Simulation summary

formula  theory  shortest Mg–C bond distance between the central atom and a ligand [Å]  r_max(Mg–C), central atom to ligand [Å]  IAO charge on the central Mg [e]  net atomic charge of the central magnesium atom by Bader partitioning [e]
gaseous Mg(allyl)2  PBE0-D3(BJ)  2.221  2.309  1.73  1.68
gaseous MgCp2(C2H4)  PBE0-D3(BJ)  2.322  4.429  1.79  1.71